First-principles data

The reaction Hf(HCOO)* + F* + HCOOH(g) → Hf(HCOO)2* + HF(g) at a top Hf atom (originally bonded to 6 F) on amorphous-state HfF4 (1.39 nm² cell) was studied in RPBE//r2SCAN+rVV10 (remark: not checked against measurements; one site of one small amorphous model), where its reaction energy of the ligand's uptake equals 0.49 eV. Within rev-vdW-DF2//r2SCAN+rVV10, the reaction Ga(acnac)* + Hacnac(g) → Ga(acnac)2* + H* (on O) (acnac = 4-iminopent-2-en-2-olate) at a top Ga atom (originally bonded to 3 O) on bare β-Ga2O3(010) (1.37 nm² cell) (remark: not checked against measurements; the surface is metastable, as it has a lower form) is found to have a reaction energy of the ligand's uptake of -2.43 eV. The reaction In(OCH3)2* + F* + CH3OH(g) → In(OCH3)3* + HF(g) at a top In atom (originally bonded to 3 O and 3 F) on In2O3(111) (bixbyite, Ia-3, fluorinated surface, 3.4 F/nm²) (1.78 nm² cell) was studied in HSE06-D3(BJ)//r2SCAN+rVV10 (remark: not checked against measurements), where its reaction energy of the ligand's uptake equals 0.12 eV. The reaction Hf* + DME(g) → Hf(DME)* (DME = 1,2-dimethoxyethane) at a top Hf atom (originally bonded to 4 O and 3 Cl) on chlorinated monoclinic HfO2(-111), with 9.2 Cl per nm² (1.31 nm² cell) was studied in RPBE//r2SCAN+rVV10 (remark: not checked against measurements; includes the strain of a crowded layer; may include a rearrangement of the surface), where its reaction energy of the ligand's uptake equals -2.80 eV.